Simulation summary

formula	case	functional	remark	average formation energy per adsorbate with respect to CH4 and H2 gases, 0.8 adsorbates/nm² [eV]	average formation energy per adsorbate with respect to CH4 and H2 gases, 4.1 adsorbates/nm² [eV]
an adlayer of CH3C on Al/Cu-terminated η2-CuAl(001) (axes b < c < a)	1.23 nm² cell	optB88-vdW//rev-vdW-DF2	not checked against measurements	2.08	2.10